- Ga₂₄In₁₂N₃₆:Ca (4 nm thick): HSE06 configuration-coordinate curves, with band edges from PBE+U shifted to HSE06 nonradiative electron capture barrier 0.606 eV
- Li–O in 10 nm of Ga20In16N36: VASP (PBE+U) nonradiative electron capture barrier 0.139 eV, log10 of the nonradiative SRH lifetime -7.78 s
- Ga₂₅In₁₁N₃₆:Ba (30 nm thick): HSE06 configuration-coordinate curves, with band edges from PBE+U shifted to HSE06 nonradiative electron capture barrier 0.172 eV
- Al₆Ga₁₆In₁₄N₃₆:Ba (30 nm thick): HSE06 configuration-coordinate curves, with band edges from PBE+U shifted to HSE06 nonradiative electron capture barrier 0.119 eV
- Be in 15 nm of Ga22In14N36: HSE06 configuration-coordinate curves nonradiative electron capture barrier 0.116 eV
- Ga₁₈In₁₈N₃₆:Sr (10 nm thick): HSE06 configuration-coordinate curves nonradiative electron capture barrier 0.0529 eV
- Ga₂₀In₁₆N₃₆:C (10 nm thick): HSE06 configuration-coordinate curves, with band edges from PBE+U shifted to HSE06 nonradiative electron capture barrier 0.165 eV
- Ga₁₉In₁₇N₃₆:Ca (10 nm thick): HSE06 configuration-coordinate curves nonradiative electron capture barrier 0.256 eV
- Ga₂₁In₁₅N₃₆:Hg (10 nm thick): VASP (PBE+U) nonradiative electron capture barrier 0.502 eV, log10 of the nonradiative SRH lifetime -4.20 s
- lithium–oxygen complex in 4 nm thick Ga₂₄In₁₂N₃₆: HSE06 configuration-coordinate curves, with band edges from PBE+U shifted to HSE06 nonradiative electron capture barrier 0.195 eV